Relaxed structures from a DFT study of the aqueous equilibrium [Mg(C6H4O2)(H2O)4] ⇌ [Mg(C6H4O2)(OH)(H2O)2]⁻ + H2O + H⁺; ligand, in any protonation state: catecholate

They can include metastable forms and fragments. Learned potentials proposed many of the starting structures.

A dissolved species (6 C, 9 H, 1 Mg and 5 O atoms, charge -1, singlet), relaxed in B3LYP-D4 in a continuum of water:
21
pbc="F F F"
Mg 1.487 0.416 0.906
O -0.452 1.017 0.885
C -1.191 0.196 0.138
C -2.57 0.359 -0.071
C -3.3 -0.542 -0.869
C -2.651 -1.623 -1.47
C -1.269 -1.806 -1.274
C -0.521 -0.92 -0.483
O 0.791 -1.049 -0.266
H -3.073 1.208 0.404
H -4.374 -0.391 -1.015
H -3.21 -2.328 -2.092
H -0.752 -2.651 -1.742
O 1.955 0.418 2.798
O 2.062 2.175 -0.075
O 3.451 -0.317 0.459
H 4.219 0.103 0.877
H 2.966 2.524 -0.027
H 1.259 0.703 3.405
H 1.474 2.944 -0.019
H 3.699 -0.439 -0.47

A dissolved species (6 C, 13 H, 1 Mg and 7 O atoms, charge -1, singlet), relaxed in B3LYP-D4 in a continuum of water:
27
pbc="F F F"
Mg -0.533 1.566 -0.479
O 1.258 -0.379 1.393
C 0.818 -1.533 0.858
C 1.292 -2.77 1.33
C 0.853 -3.993 0.8
C -0.085 -3.99 -0.234
C -0.574 -2.77 -0.723
C -0.153 -1.524 -0.21
O -0.64 -0.39 -0.699
H 2.027 -2.754 2.141
H 1.247 -4.934 1.196
H -0.443 -4.931 -0.665
H -1.311 -2.759 -1.533
O -0.224 1.98 -2.554
O 1.583 1.47 -0.337
O -2.401 2.281 -0.717
O -0.634 1.328 1.646
O -0.453 3.861 -0.166
H 0.653 2.286 -2.834
H -0.856 2.578 -2.984
H 1.604 0.709 0.352
H 2.053 2.215 0.064
H -3.042 2.037 -0.036
H 0.105 0.623 1.704
H -0.357 2.062 2.214
H -1.412 3.589 -0.285
H -0.375 4.141 0.758

A dissolved species (6 C, 7 H, 1 Mg and 4 O atoms, charge -1, singlet), relaxed in B3LYP-D4 in a continuum of water:
18
pbc="F F F"
Mg 1.837 -0.943 0.806
O 0.885 -0.934 -0.919
C -0.117 -0.044 -0.862
C -1.016 0.173 -1.917
C -2.054 1.117 -1.81
C -2.201 1.857 -0.635
C -1.311 1.657 0.435
C -0.27 0.72 0.351
O 0.598 0.493 1.348
H -0.893 -0.412 -2.834
H -2.741 1.265 -2.648
H -3.005 2.593 -0.542
H -1.419 2.233 1.36
O 1.359 -2.681 1.766
O 3.732 -0.911 1.035
H 0.445 -2.892 2.014
H 1.921 -3.061 2.461
H 4.249 -0.227 0.59

A dissolved species (6 C, 9 H, 1 Mg and 5 O atoms, charge -1, singlet), relaxed in B3LYP-D4 in a continuum of water:
21
pbc="F F F"
Mg 2.302 -0.898 -0.126
O 1.033 0.176 0.875
C -0.257 0.455 0.747
C -0.931 1.229 1.72
C -2.283 1.565 1.599
C -3.017 1.132 0.49
C -2.379 0.353 -0.484
C -1.029 0.008 -0.37
O -0.451 -0.721 -1.385
H -0.351 1.573 2.581
H -2.76 2.17 2.374
H -4.073 1.39 0.381
H -2.928 -0.004 -1.36
O 4.093 -1.075 0.512
O 1.287 -2.475 -0.681
O 2.179 0.143 -1.922
H 1.226 0.074 -2.144
H 4.519 -0.328 0.952
H 1.017 -3.117 -0.011
H 2.662 -0.163 -2.706
H 0.14 -1.489 -1.043

A dissolved species with 12 outer waters (6 C, 33 H, 1 Mg and 17 O atoms, charge -1, singlet), relaxed in B3LYP-D4 in a continuum of water:
57
pbc="F F F"
Mg -0.29 0.638 0.508
O -2.202 1.324 0.82
C -3.079 0.702 0.015
C -4.455 0.969 0.017
C -5.319 0.286 -0.854
C -4.811 -0.67 -1.737
C -3.433 -0.949 -1.751
C -2.56 -0.275 -0.888
O -1.229 -0.506 -0.862
H -4.843 1.72 0.712
H -6.39 0.506 -0.838
H -5.479 -1.205 -2.417
H -3.022 -1.695 -2.437
O 0.158 0.245 2.397
O 0.339 2.481 -0.135
O 1.605 -0.146 -0.002
H 2.254 0.162 0.667
H 1.249 2.78 0.133
H -0.469 0.644 3.018
H -0.297 3.203 0.07
H 1.978 0.05 -0.902
O -0.852 -3.037 0.04
H -1 -2.135 -0.349
H -0.716 -2.851 1.001
O 2.355 -3.584 2.359
H 3.083 -3.037 2.691
H 2.292 -3.367 1.397
O 2.664 0.867 2.349
H 1.687 0.636 2.53
H 3.2 0.374 2.986
O -1.9 3.939 0.589
H -2.152 2.973 0.681
H -2.418 4.269 -0.16
O 1.871 -2.883 -0.274
H 1.839 -1.909 -0.123
H 0.908 -3.115 -0.273
O 3.036 -2.554 -2.742
H 3.968 -2.806 -2.669
H 2.635 -2.787 -1.868
O -0.219 -2.385 2.676
H -0.064 -1.396 2.591
H 0.677 -2.782 2.687
O -2.575 1.313 3.457
H -2.68 2.24 3.716
H -2.493 1.336 2.462
O 2.435 0.138 -2.55
H 1.504 0.16 -2.895
H 2.74 -0.791 -2.689
O 2.865 3.044 0.621
H 3.351 2.723 -0.176
H 2.933 2.317 1.279
O -0.189 0.103 -3.227
H -0.408 -0.61 -3.844
H -0.588 -0.174 -2.349
O 4.05 2.204 -1.73
H 4.949 1.851 -1.656
H 3.506 1.454 -2.07

A dissolved species with 12 outer waters (6 C, 37 H, 1 Mg and 19 O atoms, charge -1, singlet), relaxed in B3LYP-D4 in a continuum of water:
63
pbc="F F F"
Mg -0.617 0.588 -0.401
O 0.961 -1.555 1.593
C 0.735 -2.667 0.873
C 1.225 -3.912 1.305
C 1.006 -5.09 0.58
C 0.285 -5.033 -0.614
C -0.21 -3.802 -1.064
C -0.012 -2.603 -0.351
O -0.518 -1.449 -0.825
H 1.791 -3.936 2.241
H 1.402 -6.041 0.949
H 0.103 -5.939 -1.2
H -0.776 -3.753 -1.999
O -0.115 1.249 -2.353
O 1.467 0.428 0.05
O -2.556 0.904 -0.905
O -1.093 -0.012 1.613
O -0.507 2.639 0.269
H 0.737 1.655 -2.623
H -0.843 1.739 -2.797
H 1.421 -0.348 0.701
H 1.993 1.141 0.476
H -3.144 0.137 -0.893
H -0.339 -0.684 1.702
H -1.012 0.532 2.422
H -1.424 3.001 0.306
H -0.126 2.798 1.174
O 0.667 3.105 2.67
H 0.402 2.353 3.249
H 1.565 2.892 2.339
O -0.319 0.991 4.123
H 0.22 0.165 4.251
H -0.837 1.107 4.933
O 2.452 2.108 -2.98
H 2.652 2.262 -3.915
H 2.732 1.176 -2.782
O 2.832 -0.464 -2.165
H 2.394 -0.198 -1.319
H 2.104 -0.901 -2.66
O 0.42 -1.397 -3.358
H 0.224 -0.466 -3.561
H 0.031 -1.473 -2.443
O -2.559 2.159 -3.171
H -2.666 1.664 -2.286
H -2.781 3.081 -2.976
O 1.705 3.888 -0.949
H 1.98 3.328 -1.706
H 0.845 3.512 -0.656
O -3.225 3.126 0.225
H -3.097 2.201 -0.179
H -3.581 2.974 1.113
O 1.104 -1.322 4.193
H 2.033 -1.233 4.451
H 1.117 -1.499 3.201
O 2.894 2.569 1.105
H 3.862 2.588 1.129
H 2.617 3.152 0.35
O -3.369 -1.64 1.487
H -3.371 -1.857 0.53
H -2.589 -1.048 1.583
O -3.084 -2.064 -1.298
H -3.096 -2.996 -1.559
H -2.115 -1.833 -1.198
